gas-phase dissociative ionization e⁻ + Cu(acac)(C2H4) → Cu(C2H4) + acac⁺ (rearranged) + 2 e⁻, acac: acetylacetonato | PBE0-D3(BJ)//ωB97X-D3(BJ) (remark: not checked against measurements) | 0 K thermochemical limit for the reaction 13.02 eV
the gas-phase dissociative electron attachment e⁻ + WF5(OSiMe3) → WF4(OSiMe3) + F⁻ | ωB97M-V//ωB97X-D3(BJ) (remark: not checked against measurements) | 0 K thermochemical limit for the reaction 1.55 eV
reaction BHF(g) + e⁻ → BF⁺(g) + H⁻(g) + e⁻ | ωB97M-V//ωB97X-D3(BJ) (remark: not checked against measurements) | 0 K thermochemical limit for the reaction 12.26 eV
gas-phase ion-pair formation e⁻ + GaMe2(CH2SiMe3) → GaMe2⁺ + CH2SiMe3⁻ + e⁻ | ωB97M-V//ωB97X-D3(BJ) (remark: not checked against measurements) | 0 K thermochemical limit for the reaction 8.32 eV
the gas-phase ion-pair formation e⁻ + TiF(OH)3 → TiF(OH)2⁺ + OH⁻ + e⁻ | B2GP-PLYP-D3(BJ)//ωB97X-D3(BJ) (remark: not checked against measurements) | 0 K thermochemical limit for the reaction 10.69 eV
the gas-phase dissociative ionization e⁻ + Mo(O)MeCl → MoOCl⁺ + CH3 + 2 e⁻ | PBE0-D3(BJ)//ωB97X-D3(BJ) (remark: not checked against measurements) | 0 K thermochemical limit for the reaction 11.09 eV
reaction SF2Br(g) + e⁻ → SF2(g) + Br⁻(g) | CCSD(T)//ωB97X-D3(BJ) (remark: not checked against measurements) | 0 K thermochemical limit for the reaction -2.85 eV
gas-phase ion-pair formation e⁻ + AlMe2I → AlMeI⁺ + CH3⁻ + e⁻ | PBE0-D3(BJ)//ωB97X-D3(BJ) (remark: not checked against measurements) | 0 K thermochemical limit for the reaction 10.18 eV
the gas-phase dissociative ionization e⁻ + LaMe2(OH) → LaMe(OH)⁺ + CH3 + 2 e⁻ | r2SCAN-D4//ωB97X-D3(BJ) (remark: not checked against measurements) | 0 K thermochemical limit for the reaction 7.49 eV
reaction SnO2(g) + e⁻ → SnO(g) + O⁻(g) | ωB97M-V//ωB97X-D3(BJ) (remark: not checked against measurements) | 0 K thermochemical limit for the reaction 0.81 eV
the gas-phase dissociative electron attachment e⁻ + SnOF → SnO⁻ + F | B2GP-PLYP-D3(BJ)//ωB97X-D3(BJ) (remark: not checked against measurements) | 0 K thermochemical limit for the reaction 2.18 eV
gas-phase EI fragmentation pathway SiFCl2Br + e⁻ → SiFClBr + Cl⁺ + 2e⁻ | ωB97M-V//ωB97X-D3(BJ) (remark: not checked against measurements) | 0 K thermochemical limit for the reaction 17.79 eV
gas-phase dissociative ionization e⁻ + ZrF4(OMe2) → ZrF3(OMe2) + F⁺ + 2 e⁻ | B2GP-PLYP-D3(BJ)//ωB97X-D3(BJ) (remark: not checked against measurements) | 0 K thermochemical limit for the reaction 24.15 eV
gas-phase ion-pair formation e⁻ + Si(OMe)2(OEt) → Si(OMe)(OEt)⁺ + OCH3⁻ + e⁻ | ωB97M-V//ωB97X-D3(BJ) (remark: not checked against measurements) | 0 K thermochemical limit for the reaction 9.63 eV
gas-phase dissociative ionization e⁻ + TaCl3(OiPr) → TaCl2(OiPr) + Cl⁺ + 2 e⁻ | B2GP-PLYP-D3(BJ)//ωB97X-D3(BJ) (remark: not checked against measurements) | 0 K thermochemical limit for the reaction 17.22 eV
the gas-phase ion-pair formation e⁻ + SnEt3 → SnEt2⁻ + C2H5⁺ + e⁻ | CCSD(T)//ωB97X-D3(BJ) (remark: not checked against measurements) | 0 K thermochemical limit for the reaction 8.78 eV